Simulation summary

| crystal | space group | system | functional | result |
|---|---|---|---|---|
| Ba3TcO6 (barium technetium oxide) | C2/m | (0 1 0) surface, 6.0 Å thick film | PBEsol | γ_surf 0.53 J m⁻² |
| Ti2CoZn | P4/mmm | - | PBEsol | calculated E_gap 0.00 eV |
| ordered Mg0.5Zn1.5Y | P-3m1 | titanium substitutional on yttrium (TiY) (site 3 of 3), on 1 of 12 sublattice sites | r²SCAN | lattice parameter along the a axis 4.817 Å; lattice parameter c 12.09 Å; mean distance between the dopant and its 14 nearest neighbours 3.053 Å; change in average atomic volume -2.361 % |
| HfTi3Mn2 | P4/mmm | (110) surface, 8.5 Å film | HSE06 | density of electronic states g(E) within roughly 0.2 eV on either side of the Fermi level 0.631 states/eV per atom |